When Nb(CH₃)₂(a) → Nb(CH₃)(a) + CH₃(a) at the Si-terminated NbSi₂(101̄2) surface is calculated with RPBE//rev-vdW-DF2 (remark: a bond is so stretched that an adsorbate may be little more than its pieces; the top lies below the separated reactants or products), the activation barrier from the adsorbed reactant is -0.06 eV.

When the dissociation of adsorbed CH₃CN into adsorbed CH₂CN and H on Mo(110) is calculated with r²SCAN+rVV10//rev-vdW-DF2 (remark: the same calculation in rev-vdW-DF2 missed its lab check), the activation barrier from the adsorbed reactant is 0.96 eV and the energy of the transition state relative to the gas-phase reactant is -2.53 eV.

We ran rev-vdW-DF2 on H atom transfer from adsorbed SiH₃Cl to the Si-terminated NiSi₂(111) surface, leaving SiH₂Cl* (remark: this method missed its lab check) and found that its activation barrier from the adsorbed reactant is 0.52 eV and its energy of the transition state relative to the gas-phase reactant is 0.23 eV.

When the dissociation of adsorbed CH₃CH₂CH₂C into adsorbed CH₃CH₂CHC and H on Ru(101̄1) is calculated with RPBE//rev-vdW-DF2, the activation barrier from the adsorbed reactant is 0.55 eV.

We ran r²SCAN+rVV10//rev-vdW-DF2 on the reaction N2* → 2 N* on Si-terminated tetragonal MoSi2(112) (remark: the same calculation in rev-vdW-DF2 missed its lab check; the surface itself rearranges) and found that its activation barrier from the adsorbed reactant is 1.06 eV and its energy of the transition state relative to the gas-phase reactant is 0.94 eV.

When the reaction SiFN(CH3)2* → SiN(CH3)2* + F* on Si-terminated PtSi(011) (axes b < a < c) is calculated with r²SCAN+rVV10//rev-vdW-DF2 (remark: the same calculation in rev-vdW-DF2 missed its lab check), the activation barrier from the adsorbed reactant is 1.03 eV.

When the reaction AlH2Cl* → AlHCl* + H* on Al-terminated θ-CuAl2(001) is calculated with optB88-vdW//rev-vdW-DF2 (remark: the same calculation in rev-vdW-DF2 missed its lab check), the activation barrier from the adsorbed reactant is 0.32 eV and the energy of the transition state relative to the gas-phase reactant is -1.41 eV.

We ran optB88-vdW//rev-vdW-DF2 on CHNH* → CH* + NH* on the Mo/N-terminated β-Mo₂N(001) surface (remark: the same calculation in rev-vdW-DF2 missed its lab check) and found that its activation barrier from the adsorbed reactant is 1.71 eV.

We ran r²SCAN+rVV10//rev-vdW-DF2 on the reaction Rh(C2H4)2(Cp)* → Rh(cyclo[CCHCHCHCH])(C2H4)2* + H* on Rh(111) precovered with 5.7 NH per nm² (1.57 nm² cell) (remark: the same calculation in rev-vdW-DF2 missed its lab check on clean surfaces' barriers; the slab's lower magnetic state isn't used) and found that its activation barrier from the adsorbed reactant is 0.70 eV.

When the reaction Ir(Me-amd)* → Ir(CH3NC(CH3)NCH2)* + H* on Ir(111) (Me-amd: N,N'-dimethylacetamidinate) is calculated with optB88-vdW//rev-vdW-DF2 (remark: the same calculation in rev-vdW-DF2 missed its lab check), the activation barrier from the adsorbed reactant is 0.94 eV.

We ran RPBE//rev-vdW-DF2 on the dissociation of adsorbed CHNH into adsorbed HCN and H on W(110) and found that its activation barrier from the adsorbed reactant is 1.00 eV.

We ran optB88-vdW//rev-vdW-DF2 on Al–Cl bond cleavage in Al(N(CH₃)₂)Cl* to give Al(N(CH₃)₂)* and Cl* on Al-terminated RuAl(100) (remark: the same calculation in rev-vdW-DF2 missed its lab check) and found that its activation barrier from the adsorbed reactant is 0.44 eV.

We ran rev-vdW-DF2 on the reaction Ta(N(CH3)2)2N* → Ta(N(CH3)2)2* + N* on N-terminated ε-TaN(10-11) (remark: this method missed its lab check; the saddle has no imaginary mode on a rigid slab) and found that its activation barrier from the adsorbed reactant is 1.62 eV.

When the elementary step CH₃O* → CH₃* + O* at the Al/Rh-terminated (110) surface of RhAl is calculated with RPBE//rev-vdW-DF2, the activation barrier from the adsorbed reactant is 1.42 eV.

When the elementary step CH₃NH₂* → CH₃NH* + H* over the silicon-terminated (021) facet of C49-phase TiSi₂ (axis convention a < c < b) is calculated with rev-vdW-DF2 (remark: this method missed its lab check), the activation barrier from the adsorbed reactant is 0.58 eV and the energy of the transition state relative to the gas-phase reactant is -0.43 eV.

When the reaction Co(CO)(NO)* → Co(NO)* + CO* on Co/Si-terminated CoSi(100) precovered with 15.4 Si per nm² (1.17 nm² cell) is calculated with r²SCAN+rVV10//rev-vdW-DF2 (remark: the same calculation in rev-vdW-DF2 missed its lab check on clean surfaces' barriers; the surface itself rearranges; the layer rearranges into a higher form than its reference, and a lower one may exist; the slab's lower magnetic state isn't used), the activation barrier from the adsorbed reactant is 1.43 eV.

When the dissociation of adsorbed SiI₃N(CH₃)₂ into adsorbed N(CH₃)₂ and SiI₃ on Si-terminated ZrSi₂(021) (lattice parameters c < a < b) is calculated with r²SCAN+rVV10//rev-vdW-DF2 (remark: the same calculation in rev-vdW-DF2 missed its lab check; the path may rise further; only an estimate, as no saddle converged), the activation barrier from the adsorbed reactant is 0.07 eV and the energy of the transition state relative to the gas-phase reactant is -0.91 eV.

We ran rev-vdW-DF2 on H atom transfer from adsorbed CH₃CHCH to the Si-terminated CoSi₂(111) surface, leaving CH₃CCH* (remark: this method missed its lab check) and found that its activation barrier from the adsorbed reactant is 0.99 eV.

When the reaction SiI(CH3)2* → Si(CH3)2* + I* on Cu(111) is calculated with RPBE//rev-vdW-DF2 (remark: an adsorbate has partly split; the top lies below the separated reactants or products), the activation barrier from the adsorbed reactant is -0.01 eV.

We ran optB88-vdW//rev-vdW-DF2 on the reaction Ti(N(CH3)2)2(Cp)* → Ti(N(CH3)2)(Cp)* + N(CH3)2* on Al-terminated Al3Ti(110) (remark: the same calculation in rev-vdW-DF2 missed its lab check) and found that its activation barrier from the adsorbed reactant is 0.55 eV.

When the reaction MoBr* → Mo* + Br* on Si-terminated Mo3Si(110) is calculated with RPBE//rev-vdW-DF2, the activation barrier from the adsorbed reactant is 1.03 eV.

We ran rev-vdW-DF2 on the reaction Ti(N(CH3)2)Cp(NH)* → Ti(N(CH3)2)CpN* + H* on N/Ti-terminated TiN(100) (remark: this method missed its lab check) and found that its activation barrier from the adsorbed reactant is 1.54 eV.

When iridium–ligand bond scission Ir(CH₃NC(CH₃)NCH₂)* → Ir* + CH₃NC(CH₃)NCH₂* on Al/Ir-terminated IrAl(110) is calculated with r²SCAN+rVV10//rev-vdW-DF2 (remark: the same calculation in rev-vdW-DF2 missed its lab check; the barrier may be too low, as DFT didn't follow the whole path), the activation barrier from the adsorbed reactant is 0.98 eV.

When the decomposition of adsorbed SiH₂N(C(CH₃)(NCH₃))(CH₃) to adsorbed SiHN(C(CH₃)(NCH₃))(CH₃) and adsorbed H over Ni-terminated δ-Ni₂Si(100) (indexed with b < a < c) is calculated with optB88-vdW//rev-vdW-DF2 (remark: the same calculation in rev-vdW-DF2 missed its lab check), the activation barrier from the adsorbed reactant is 0.38 eV.